Simulation summary

According to r²SCAN+rVV10, NaO$_7$Rh$_2$Y$_2$ (No. 36) has a density of 6.02 g/cm³, an energy above competing phases of 99 meV/atom and a cohesive energy of 5.72 eV/atom. According to r²SCAN+rVV10, Ca12HgPb3Sn4As6Se10 (P-3m1) has a density of 5.24 g/cm³, an energy above competing phases of 29 meV/atom, a cohesive energy of 4.13 eV/atom and a states at Fermi level of 0.04 per eV per atom.